Crystal & Space group & System & Method & Remark & Result \\
\hline
SiC & F-43m & in compression along [111], other stresses relaxed & RPBE & - & true compressive stress (at 0.8% compressive strain) 4.15 GPa; true compressive stress (at 2% compressive strain) 10.6 GPa; true compressive stress (at 4% compressive strain) 21.9 GPa; true compressive stress (at 6% compressive strain) 33.7 GPa; true compressive stress (at 8% compressive strain) 45.9 GPa; true compressive stress (at 10% compressive strain) 58.4 GPa \\
corundum (alumina) & - & nickel interstitial, charge -1, spin 1/2, about C1 symmetry, nucleus: O with 3 Al at 1.82 to 1.90 Å and 1 Ni at 1.97 Å, 1.97 Å from the atom with the most spin & HSE & this charge is never the stable one & isotropic ¹⁷O hyperfine coupling a -180 MHz; axial ¹⁷O hyperfine coupling b (A∥ = a + 2b) -20.6 MHz; quadrupole coupling eQVzz/h of ¹⁷O 2.58 MHz; field-gradient asymmetry η 0.21; net spin on the atom (in its Voronoi cell) 0.134 electrons; net s spin on the atom (in its PAW sphere) 0.019 electrons \\
MoO$_2$I$_2$* dissociation to MoO$_2$I* + I* on NH/Mo(321) with 12.6 NH species/nm² & - & supercell area of 1.11 nm² & harmonic transition-state theory on rev-vdW-DF2 & this method missed its lab check on clean surfaces' barriers; may be too fast, as any rise to the separated fragments isn't counted & log10 of the reaction probability per collision from the gas (300 °C, if the layer doesn't block it) 0.0 \\
beta-silicon nitride & P6$_3$/m, no. 176 & silver at the silicon position, charge +1, spin 2, about Cs symmetry, nucleus: Si with 4 N at 1.71 to 1.76 Å, 1.76 Å from the atom with the most spin, the higher in axial coupling's size of 2 such & PBEsol on HSE06 geometries & the ground state is unsure; the isotropic part lacks core polarization & isotropic ²⁹Si hyperfine coupling a 5.00 MHz; axial ²⁹Si hyperfine coupling b (A∥ = a + 2b) -0.29 MHz \\
protolytic cleavage of a ligand from Al(CH$_3$)$_2$Cl by HN(CH$_3$)$_2$ yielding Al(N(CH$_3$)$_2$)(CH$_3$)Cl and CH$_4$ in the gas phase & - & - & ωB97X-D3(BJ) & - & Al-N distance (new bond in the first product) 1.76 Å; Al-N Mayer bond order (new bond in the first product) 1.19; Hirshfeld charge on the Al in the first product 0.56 e; H-C distance (new bond in the second product) 1.10 Å; H-C Mayer bond order (new bond in the second product) 1.00 \\
reaction Ir(C2H4)2(acac)* → Ir(C2H4)(acac)* + C2H4* on Ir(111) precovered with 2.5 acac per nm² & - & 1.61 nm² cell, acac: acetylacetonate & harmonic transition-state theory on r2SCAN+rVV10//rev-vdW-DF2 & the same calculation in rev-vdW-DF2 missed its lab check on clean surfaces' barriers; the barrier may be far too high, as the path may not begin at the reactant's lowest pose; may be too fast, as any rise to the separated fragments isn't counted & log10 of the forward rate constant in s⁻¹ (200 °C) -2.5; log10 of the forward rate constant in s⁻¹ (300 °C) -0.2; log10 of the forward rate constant in s⁻¹ (400 °C) 1.4; log10 of the reaction probability per collision from the gas (300 °C, if the layer doesn't block it) -9.3 \\
GaN(10$\bar{1}$0) with each surface Ga terminated by one F and each surface N by one H & - & etch step *GaF + *NH + HCl(g) → *GaF-Cl + *NH-H (HCl splitting its H-Cl bond over GaF and NH), cell area 0.99 nm² & r2SCAN+rVV10 & - & highest occupied level of the slab (before the step, relative to vacuum) -8.09 eV; lowest unoccupied level of the slab (before the step, relative to vacuum) -5.20 eV; change in the cell's outward dipole (at the transition state, from the surface before the step) -0.07 e Å \\
perovskite phase of KNbO$_3$ & - & (110) film, -2% biaxial strain, Amm2, pseudocubic a ≤ b, single domain at 0 K, fixed strain & DFT-LDA & the same calculation in r2SCAN+rVV10 missed its lab check; the cell is polar, so this may be a frozen ferroelectric's response & mean static permittivity 62.4; static permittivity normal to the film 38.5; static permittivity along a 43.5; static permittivity along b 43.5; static permittivity along c 100 \\
amorphous In-Zn oxide (In:Zn = 1:5) & - & O atom (neighbours Zn at 1.98 Å (which has 4 O), Zn at 2.03 Å (4 O), In at 2.11 Å (3 O), In at 2.34 Å (5 O); 3.35 Å from the defect) at an O vacancy with one H 2.7 Å away (charge 0; as H on metal; the missing O was bonded to 1 In and 2 Zn; the metals nearest to the vacant site are In at 1.7 Å, Zn at 2.2 Å, Zn at 2.5 Å, Zn at 2.6 Å and Zn at 3.1 Å) & LAK on r2SCAN geometries & not checked against measurements; a learned potential made the glass; this form is never the stable one in HSE06 & isotropic ¹⁷O hyperfine coupling -23.1 MHz; principal ¹⁷O hyperfine value (smallest in size) -12.7 MHz; principal ¹⁷O hyperfine value (middle in size) -13.2 MHz; principal ¹⁷O hyperfine value (largest in size) -43.3 MHz \\
near-interface As dangling bond with one As, one Ga and one In neighbour and S substituted on the As site, for Al$_2$O$_3$ on As-terminated In$_{0.5}$Ga$_{0.5}$As(001) & - & 1.3 Å from interface 2 on the In$_{0.5}$Ga$_{0.5}$As side, bottom As-terminated In$_{0.5}$Ga$_{0.5}$As(001) surface in contact with Al$_2$O$_3$ & TASK & one site in one model; a metastable level in HSE06; the same calculation in HSE06 missed its lab check & transition level above valence band of In0.5Ga0.5As (0/-1) 0.49 eV; transition level above valence band of In0.5Ga0.5As (-1/-2) 0.43 eV \\
m-hafnium oxide & - & sulfur at the oxygen position paired with tungsten at the hafnium position, charge -1, spin 3/2, on the O site with 3 Hf at a mean 2.08 Å, about C1 symmetry, nucleus: O with 3 Hf at 2.04 to 2.11 Å, 3.0 Å from the atom with the most spin & DD-PBE0 on HSE06 geometries & - & isotropic ¹⁷O hyperfine coupling a -7.00 MHz; axial ¹⁷O hyperfine coupling b (A∥ = a + 2b) -1.30 MHz; quadrupole coupling eQVzz/h of ¹⁷O 2.56 MHz; net spin on the atom (in its Voronoi cell) 0.040 electrons \\
bare W(110) & - & ordered monolayer of the phosphonic acid C18H39O3P (R-PO(OH)2 → RPO3H* + ½ H2, R = octadecyl), 4.72 molecules per nm², 1 per cell & BEEF-vdW on rev-vdW-DF2 geometries & this kind of calculation missed its lab check; such changes were mostly too negative & change in work function on coating -3.04 eV \\
one Cl atom replacing one O atom in a-InGaZnO$_4$ cooled at a rate of 270 K ps⁻¹ & - & at an O position whose bonds measured 1.87 and 1.98 Å to Zn and 2.08 and 2.22 Å to In before the defect was created & r²SCAN & a learned potential made the glass; not checked against measurements; one site in one model; includes a lasting rearrangement of the glass & reaction energy of filling the O vacancy (negative if favourable) (from ½Cl2, charge 0 when empty and +1 when filled, Fermi level at the conduction band minimum) -3.45 eV; reaction energy of filling the O vacancy (negative if favourable) (from ½Cl2, charge +2 when empty and +1 when filled, Fermi level at the conduction band minimum) -3.62 eV \\
distorted cubic TaN(100) without adsorbates & - & C atom (bonded to 3 H and C; one of 4 alike) of intact adsorbed Zr(NEtMe)4, adsorbed at an areal density of 0.65/nm² & r2SCAN on r2SCAN+rVV10 geometries & the thin slab distorts; the surface is metastable, as it has a lower form; the hole is probably overscreened in this small cell; a charge-transfer final state, so the main line may lie higher & Bader charge of C (with the core hole, counting its charge) -1.18 e; adsorbate's gain of Bader electrons with the core hole (which overstates the charge transfer) 0.83 \\
wurtzite beryllium oxide & P6$_3$mc, no. 186 & boron at the beryllium position paired with fluorine at the oxygen position, charge 0, C1 symmetry, local vibrational mode: the only one & r²SCAN & its lab check passed, but had no case like this; may lie within the host's longitudinal optical band & isotope shift of the harmonic wavenumber (¹⁰B in place of ¹¹B at the defect's B) 27.4 cm-1 \\
GaAs (F-43m) with Hg on 3.12% of the Ga sites (6.9×10²⁰ cm⁻³) & - & periodic array of neutral dopants, at the undoped r2SCAN lattice, no spin-orbit coupling & HSE06 on r2SCAN geometries & not checked against measurements & Fermi level below the valence band edge (undoped host with as many holes in jellium) 0.232 eV \\
rutile germanium dioxide & P4$_2$/mnm, no. 136 & technetium at the germanium position, charge +1, spin 1, about C2h symmetry, nucleus: O with 1 Tc at 1.91 Å and 2 Ge at 1.91 to 1.95 Å, 1.91 Å from the atom with the most spin, mean of 2 alike & r2SCAN on HSE06 geometries & the ground state is unsure; in a test radical the isotropic part was over 25% off the all-electron value & isotropic ¹⁷O hyperfine coupling a -2.57 MHz; axial ¹⁷O hyperfine coupling b (A∥ = a + 2b) 1.75 MHz \\
CH$_3$OH on Ru(0001) with 5.9 preadsorbed C$_2$H$_5$ per nm² & - & supercell area of 1.02 nm² & RPBE//rev-vdW-DF2 & the same calculation in rev-vdW-DF2 missed its lab check on clean surfaces & adsorption energy (negative if bound) 0.19 eV \\
a-In-Zn-O (cation ratio In:Zn = 5:1) & - & In atom (neighbours O at 2.14, 2.15, 2.16 and 2.26 Å; H at 1.79 Å; nearest metal Zn at 3.04 Å; 1.79 Å from the defect) at an O vacancy holding one H (charge +1; as H on metal; the missing O was bonded to 4 In; nearest metals In at 2.0 Å, In at 2.4 Å, In at 2.4 Å, In at 2.9 Å and In at 3.4 Å) & LAK ΔSCF on r2SCAN geometries & not checked against measurements; a learned potential made the glass; without the cell's charged background, about 0.2 eV higher per unit of positive charge & core-level In 3d binding-energy shift (relative to its element's mean in the defect-free film) 0.19 eV \\
gas-phase protolysis Pt(MeCp)(CH3)3 + CH3SH → Pt(CH3S)(MeCp)(CH3)2 + CH4 & - & - & ωB97X-D3(BJ) & - & Pt-C distance (reacting bond in the first reactant) 2.05 Å; Pt-C Mayer bond order (reacting bond in the first reactant) 0.95; Hirshfeld charge on the Pt in the first reactant 0.49 e; H-S distance (reacting bond in the second reactant) 1.34 Å; H-S Mayer bond order (reacting bond in the second reactant) 0.98 \\
the aqueous cleavage of the Si-O bond of Si(OH)2-O in the ring Si(OH)2O(SiH2O)3 (a cluster model of SiO2) by HF2⁻ with NH4⁺ & - & 3 further explicit waters, etchant at 1 mol/L, its parts already together, an alternative to the lowest path found, associative path & ωB97M-V/C-PCM//B3LYP-D4 & this method missed its lab check & Gibbs energy barrier at 25 °C (largest rise from the reactants or any minimum reached first) 57.9 kJ/mol \\
α-quartz silica & - & tin at the silicon position paired with a copper interstitial, charge +2, spin 1/2, about C1 symmetry, nucleus: Sn with 4 O at 1.86 to 2.00 Å, part of the defect, 2.98 Å from the atom with the most spin & PBEsol on HSE06 geometries & - & net spin on the atom (in its Voronoi cell) 0.001 electrons \\
a-In-Ga-O (cation ratio In:Ga = 1:2) & - & O atom (bonded to 1 In and 2 Ga; 2.62 Å from the defect) at interstitial H (charge -1; as H on metal; nearest metals In at 1.8 Å, In at 2.0 Å, Ga at 2.7 Å, Ga at 2.9 Å and Ga at 3.0 Å) & r²SCAN & such values missed their lab check; a learned potential made the glass; usually not the lowest form at this charge & quadrupole coupling C_Q of ¹⁷O 4.41 MHz; field-gradient asymmetry η 0.73 \\
a-In-Zn-O (cation ratio In:Zn = 1:1) & - & O atom (neighbours In at 2.04 Å (which has 5 O), In at 2.12 Å (5 O), In at 2.27 Å (6 O); 3.03 Å from the defect) at an O vacancy (charge +2; the missing O was bonded to 4 In; nearest metals In at 2.6 Å, In at 2.7 Å, In at 2.7 Å, In at 2.8 Å and Zn at 3.4 Å), smeared by 1 eV, energy axis anchored to the peak position measured for ZnO & r2SCAN with a full core hole & not checked against measurements; a learned potential made the glass; includes a lasting rearrangement of the glass & peak cross-section of the O K-edge absorption (1st of 3 peaks) 0.95 Mb; peak cross-section of the O K-edge absorption (2nd of 3 peaks) 0.62 Mb; peak cross-section of the O K-edge absorption (3rd of 3 peaks) 0.64 Mb \\